| crystal | symmetry | case | theory | unit-cell edge length a [Å] | c-axis lattice parameter [Å] | doped-site bond distance d<sub>avg</sub>, averaged over the 2 nearest neighbours [Å] | ΔV/V (per-atom volumes) [%] |
|---|---|---|---|---|---|---|---|
| delafossite CuAlO<sub>2</sub> | R-3m | Cu-site Pb (PbCu), 25% Pb | r2SCAN meta-GGA | 2.855 | 17.95 | 2.230 | 6.693 |